r2SCAN meta-GGA predicts that L12 Pd3Yb has a unscreened plasma energy of free electrons of 3.87 eV, a lowest plasmon of 9.11 eV, a sunlight absorbed by an opaque piece of 50 %, a daylight through a 10 nm film of 33 % and a mean interband ε2 from 800 to 2500 nm of 18. r2SCAN meta-GGA gives SrSnWO6 in P-31c a r2SCAN gap without the coupling of 3.09 eV. r2SCAN meta-GGA predicts that orthorhombic InPt3Nb12 in No. 47 has a mean Bader charge (Nb) of 0.59 e, a mean Bader charge (Pt) of -2.08 e and a mean Bader charge (In) of -0.84 e. r2SCAN meta-GGA gives orthorhombic Sn2GaIn2Mg in No. 72 a colour CIELAB (L*) of 90, a colour CIELAB (a*) of 0.00, a colour CIELAB (b*) of 0.00 and a colour CIELAB (C*) of 0.00. r2SCAN meta-GGA predicts that tetragonal CuMn2Hf3 in No. 123 has a field gradient Vzz (Mn) of -0.20 ×10²¹ V/m², a field gradient's asymmetry (Mn) of 0.00, a quadrupole coupling size (Mn) of 1.59 MHz, a highest NQR line (Mn) of 0.476 MHz, a field gradient Vzz (Cu) of -1.24 ×10²¹ V/m² and a field gradient's asymmetry (Cu) of 0.00. r2SCAN meta-GGA predicts that monoclinic SnIn3Cu in No. 12 has a states at Fermi level with spin-orbit coupling of 0.36 per eV per atom. r2SCAN meta-GGA gives SrMnGa3 in I-4m2 a net magnetic moment of 0.0 μB per atom. r2SCAN meta-GGA gives cubic GaNbTa6 in No. 200 a states at Fermi level with spin-orbit coupling of 0.65 per eV per atom.